First-principles data

Cs₄AuInSn₃ in #1 | HSEsol | net magnetization 0.0 μB per atom
CoSc₂VN₄ in #14 | r²SCAN | net magnetization 0.0 μB per atom
LaNbF₇ in #14 | r²SCAN+rVV10 | net magnetization 0.0 μB per atom
RbMnP in #129 | r²SCAN+rVV10 | net magnetization 0.0 μB per atom
Pt₂IrO₆ in #162 | r²SCAN+rVV10 | net magnetization 0.0 μB per atom
Fe₈CoP in #194 | r²SCAN | net magnetization 2.2 μB per atom
Pt₄Si in #123 | r²SCAN | net magnetization 0.0 μB per atom
MnFe6In3GaTiO18 in P312 | r²SCAN+U | net magnetization 0.2 μB per atom
In₈C in #132 | r²SCAN | net magnetization 0.0 μB per atom
C₁₂N in #148 | r²SCAN+rVV10 | net magnetization 0.0 μB per atom
BaSrZrO₄ in #67 | r²SCAN | net magnetization 0.0 μB per atom
Hf2Zr2Mn3 in P6/mmm | r²SCAN | net magnetization 0.3 μB per atom
Cu₇NiAl₈S₁₆ in #115 | PBEsol (remark: the magnetic order is undecided) | net magnetization 0.0 μB per atom
ScMnB3C in Pbam | r²SCAN | net magnetization 0.0 μB per atom
Sc₂GaTiO₆ in #194 | r²SCAN+U | net magnetization 0.0 μB per atom
Y₃IrO₆ in #148 | r²SCAN | net magnetization 0.0 μB per atom
Cs2SrCdI6 in I4/m | r²SCAN+rVV10 | net magnetization 0.0 μB per atom
SiTe₂Se₂ in #29 | r²SCAN+rVV10 | net magnetization 0.0 μB per atom
La2FeTe4 in Pbam | r²SCAN+rVV10 | net magnetization 0.0 μB per atom
Ni3VO5 in P-1 | r²SCAN+U | net magnetization 0.1 μB per atom
TaPtTe₃ in #11 | r²SCAN+rVV10 | net magnetization 0.0 μB per atom
InGaV₂O₆ in #8 | r²SCAN+U | net magnetization 0.2 μB per atom
BaSr₂MoSe₆ in #1 | r²SCAN | net magnetization 0.0 μB per atom
Co₆RhPt in #225 | r²SCAN | net magnetization 1.7 μB per atom
V3O4 in Fd-3m | r²SCAN (remark: the magnetic order is undecided) | net magnetization 0.0 μB per atom
Cu₈Cr₄Ge₇O₂₄ in #164 | r²SCAN+U | net magnetization 0.0 μB per atom
LaYIrO₅ in #12 | HSE06 (remark: the magnetic order is undecided) | net magnetization 0.0 μB per atom
Bi₄OTe₃IF₃ in #156 | r²SCAN | net magnetization 0.0 μB per atom
InNbRuS5 in Pm | r²SCAN+rVV10 | net magnetization 0.0 μB per atom
YTiN in #35 | r²SCAN | net magnetization 0.0 μB per atom
Ta4V12Cr3MnB16 in I4/m | r²SCAN (remark: the magnetic order is undecided) | net magnetization 0.0 μB per atom
Al₂TiTe₅ in #194 | r²SCAN+rVV10 | net magnetization 0.0 μB per atom